With r²SCAN+rVV10, we obtain for BuOH adsorbed on hydroxylated monoclinic ZrO2(-111), with 4.5 bridging OH per nm² (coverage 0.75 per nm², intact) (remark: a bond of the surface opens) a shortest bond from adsorbate O to surface Zr of 2.23 Å, a shortest hydrogen-to-acceptor distance, O-H···O, with the H from the adsorbate of 1.45 Å and a largest adsorption-induced change in O-H bond length of 0.098 Å.